When InLi5O4 in No. 10 is calculated with r2SCAN shifted to the HSE06 gap, the refractive index at 589 nm (at 18° from c) is 1.77, the refractive index at 589 nm (along b) is 1.78 and the refractive index at 589 nm (at 21° from a) is 1.80.
When CdMnAl4Se8 in P-4 is calculated with r2SCAN+rVV10 shifted to the HSE06 gap, the refractive index at 589 nm (across c) is 2.46 and the refractive index at 589 nm (along c) is 2.45.
We ran r2SCAN shifted to the HSE06 gap on KClF4 in No. 140 and found that its refractive index at 589 nm (across c) is 1.57 and its refractive index at 589 nm (along c) is 1.77.
When Ga2BaO4 in No. 40 is calculated with r2SCAN shifted to the HSE06 gap, the refractive index at 589 nm (along a) is 1.76, the refractive index at 589 nm (along b) is 1.79 and the refractive index at 589 nm (along c) is 1.78.
When LiNiFeF6 in P42nm is calculated with r2SCAN+U shifted to the HSE06 gap, the refractive index at 589 nm (across c) is 1.57 and the refractive index at 589 nm (along c) is 1.60.
When C24H22N4O8S2 in No. 2 is calculated with r2SCAN+rVV10 shifted to the HSE06 gap, the refractive index at 589 nm (at 38° from b) is 1.56, the refractive index at 589 nm (at 16° from a) is 1.97 and the refractive index at 589 nm (at 34° from c) is 2.01.
When C10H14N2O4S in No. 2 is calculated with r2SCAN+rVV10 shifted to the HSE06 gap, the refractive index at 589 nm (at 47° from c) is 1.50, the refractive index at 589 nm (at 42° from b) is 1.78 and the refractive index at 589 nm (at 29° from a) is 1.91.
We ran r2SCAN+rVV10 shifted to the HSE06 gap on AuGaSe2 in Cc and found that its refractive index at 589 nm (at 30° from c) is 3.11, its refractive index at 589 nm (along b) is 3.22 and its refractive index at 589 nm (at 12° from a) is 3.28.
We ran r2SCAN+rVV10 shifted to the HSE06 gap on Rb2AgNbS4 in Fddd and found that its refractive index at 589 nm (along a) is 2.37, its refractive index at 589 nm (along b) is 2.27 and its refractive index at 589 nm (along c) is 2.23.
When Sr2OBr2 in No. 72 is calculated with r2SCAN+rVV10 shifted to the HSE06 gap, the refractive index at 589 nm (along a) is 1.82, the refractive index at 589 nm (along b) is 1.84 and the refractive index at 589 nm (along c) is 1.83.
When TlFeMo2O8 in Pnma is calculated with r2SCAN+U shifted to the HSE06 gap, the refractive index at 589 nm (along a) is 2.17, the refractive index at 589 nm (along b) is 2.16 and the refractive index at 589 nm (along c) is 2.18.
When NpLiSeS in No. 160 is calculated with r2SCAN shifted to the HSE06 gap, the refractive index at 589 nm (across c) is 2.59 and the refractive index at 589 nm (along c) is 2.49.
When AgIrRb2H6 in No. 164 is calculated with r2SCAN shifted to the HSE06 gap, the refractive index at 589 nm (across c) is 1.84 and the refractive index at 589 nm (along c) is 2.07.
When Nb3SeI3Br4 in No. 156 is calculated with r2SCAN+rVV10 shifted to the HSE06 gap, the refractive index at 589 nm (across c) is 3.16 and the refractive index at 589 nm (along c) is 3.34.
We ran r2SCAN shifted to the HSE06 gap on Nb2YO5N in No. 1 and found that its refractive index at 589 nm (at 33° from b) is 2.30, its refractive index at 589 nm (at 29° from a) is 2.38 and its refractive index at 589 nm (at 17° from c) is 2.47.
When MgAg2P2S6 in No. 15 is calculated with r2SCAN shifted to the HSE06 gap, the refractive index at 589 nm (perpendicular to the ab plane) is 2.25, the refractive index at 589 nm (along b) is 2.62 and the refractive index at 589 nm (along a) is 2.63.